CdMgZn4Te6 (Cm) was studied in DFT (r2SCAN), where its hole effective mass m$_{h}$* harmonically averaged over directions equals 0.336 mₑ and its mixing enthalpy with respect to Cm CdZn$_{5}$Te$_{6}$ and Cm CdMg$_{5}$Te$_{6}$ equals 10.22 meV/atom.

Within r²SCAN+rVV10, As substituting for Zn in ZnTe (P6422) (1 in 12) is found to have a ΔE$_{sub}$ of 2.25 eV.

Within hybrid DFT (HSE06), Ag$_{4}$Hg$_{2}$I$_{4}$SSe (Cm, monoclinic) (remark: doubtful: it includes the strain energy of another functional's geometry) is found to have a formation energy from the elements of -0.41 eV per atom.

vacancy-ordered double perovskite rubidium hexachlorotitanate was studied in PET-OMat-S+D3(BJ) (machine-learned potential), where its isotropic aggregate V$_{P}$ equals 2.949 km/s, its transverse elastic wave velocity in the polycrystal equals 1.596 km/s and its Debye temperature from elastic wave velocities equals 176.0 K.

Within SevenNet-l3i5 (machine-learned potential), a neutral Ni-on-Pt antisite in FeCoPtNi (I-4m2) (32-atom cell, from the pure elements) is found to have a ΔE$_{f}$ of 0.19 eV.

Within BLYP, the (0001) surface of RhCu2 (P-3m1) (12.5 Å film) (remark: doubtful: it includes the strain energy of another functional's geometry) is found to have an E$_{surf}$ of 1.02 J/m².

Within DFT (r2SCAN), the PdY$_{3}$Zn$_{2}$(110) surface (P4/mmm, tetragonal) (9.9 Å film) is found to have a vacuum work function of 3.34 eV.

The (11-20) surface of RbLuO2 (P63/mmc) (5.1 Å film) was studied in vdW-DF-C09, where its ionization energy equals 2.50 eV.